Computed values

a-InGaZnO4 at a low density of 5.24 g/cm³, Ga atom (bonded to 4 O; 3.65 Å from the defect) at an O vacancy holding one H (charge -1; as H on metal; the missing O was bonded to 2 Ga and 1 Zn; nearest metals Zn at 1.5 Å, Ga at 1.7 Å, Ga at 2.1 Å, In at 3.3 Å and In at 3.8 Å); r²SCAN (remark: not checked against measurements; a learned potential made the glass; metals trap two of the electrons, and in HSE06 such forms are almost never as stable as charge +1; without the cell's charged background, about 0.2 eV higher per unit of positive charge; with the core hole its sign may differ); initial-state Ga 1s binding-energy shift (relative to its element's mean in the defect-free film): -0.07 eV; initial-state Ga 1s binding-energy shift (relative to the same atom without the defect): -0.33 eV